Calculated properties

1. Si vacancy near the interface of nitrided SiO2 on Si0.75Ge0.25(110) strained to Si, in the Si<sub>0.75</sub>Ge<sub>0.25</sub>, 8.5 Å away from interface 1, site bonded to 3 germanium and 1 silicon atoms: TASK (remark: one site in one model; shallow levels aren't counted) stable charge with the Fermi level at the VBM of Si0.75Ge0.25 0.00 e, stable charge with the Fermi level at the CBM of Si0.75Ge0.25 -2 e